{"compound": "Si", "space_group": "Fd-3m", "system": "interstitial Cr at the intrinsic stacking fault on (111), charge +1", "method": "HSE06 on r2SCAN geometries", "remark": "not checked against measurements", "minimum segregation energy over the fault sites (E_seg < 0 when bound) [eV]": -0.088, "E_seg at the near-fault site favoured by r2SCAN but not by this method, negative for binding [eV]": -0.009}
{"compound": "Ga substituting for one Al atom at a depth of 2.9 Å in Al-terminated NiAl(100)", "method": "r2SCAN+rVV10 on rescaled rev-vdW-DF2 geometries", "remark": "the same calculation in rev-vdW-DF2 missed its lab check on pure metals", "segregation energy ΔE_seg referenced to a like site 5.7 Å beneath the surface (negative values favour this site) [eV]": 0.01}
{"compound": "Au", "space_group": "No. 225", "system": "substitutional Be solute on the Au site at a coherent (111) twin boundary", "method": "RPBE on rescaled r2SCAN geometries (VASP)", "remark": "not checked against measurements; a lower structure may be missing", "segregation energy at the site closest to the fault plane (negative = bound) [eV]": 0.005, "segregation energy at the lowest-energy site near the fault (negative = bound) [eV]": -0.002}
{"compound": "Nb", "space_group": "No. 229", "system": "Cr substituting for Nb at the unstable stacking fault for 1/2[11̄1] slip on (110)", "method": "r²SCAN", "remark": "not checked against measurements", "segregation energy at the site closest to the fault plane (negative = bound) [eV]": 0.092, "segregation energy at the lowest-energy site near the fault (negative = bound) [eV]": 0.013, "change in fault energy per 1% of sites, estimated for a dilute random solid solution [mJ/m²]": 6.8}
{"compound": "Zr", "space_group": "P63/mmc", "system": "Ru on Zr's site at the I2 stacking fault on (0001)", "method": "RPBE on r2SCAN geometries", "remark": "not checked against measurements; a lower structure may be missing", "segregation energy at the site closest to the fault plane (negative = bound) [eV]": 0.001, "segregation energy at the lowest-energy site near the fault (negative = bound) [eV]": -0.138}
{"compound": "Ge", "space_group": "No. 227", "system": "O_Ge at the (111) intrinsic stacking fault, q = 0", "method": "HSE06 on r2SCAN geometries (VASP)", "remark": "not checked against measurements", "segregation energy at the site closest to the fault plane (negative = bound) [eV]": -0.121}